Simulation summary

Calculations on Sn2GePb5 (#6) ((001)-plane biaxial strain: +1.5%) with DFT-r2SCAN yield a density of states within about 0.2 eV of the Fermi level of 0.199 states/eV per atom, an energy relative to the unstrained cell of 3.411 meV/atom and a mean in-plane stress, positive in tension of 0.974 GPa. In experiments on unstrained Fe3Al (Fm-3m), the ordered moment is 2.2 μB (for Fe, Fe site with eight Fe neighbours). With DFT-HSE06, we obtain for Fe3Al (Fm-3m) (+2% biaxial strain in the (001) plane) a density of states within about 0.2 eV of the Fermi level of 0.422 states/eV per atom, a spin polarisation near the Fermi level of -41.98 %, a largest spin moment on one atom of 2.975 μB, an energy relative to the unstrained cell of -11.52 meV/atom and a mean in-plane stress, positive in tension of -1.213 GPa.